{"formula": "Au2 Cu1 Zn1", "sg": "I-4m2", "xc": "HSE06", "density of electronic states g(E) within roughly 0.2 eV on either side of the Fermi level [states/eV per atom]": 0.245, "average Fermi velocity [10⁵ m/s]": 13.73}
{"formula": "Ca3CuAg2", "sg": "P4/mmm", "xc": "HSE06", "formation enthalpy [eV atom⁻¹]": -0.18}
{"formula": "Co1 Ru1 Sc1 Zr1", "sg": "P4mm", "case": "-1.2% biaxial strain in the (100) plane", "xc": "TPSS", "density of electronic states g(E) within roughly 0.2 eV on either side of the Fermi level [states/eV per atom]": 0.429}
{"formula": "BaBi2O6", "sg": "P-31m", "xc": "PBEsol+D3(BJ)", "remark": "doubtful", "harmonic mean of the directional hole effective masses [mₑ]": 2.857}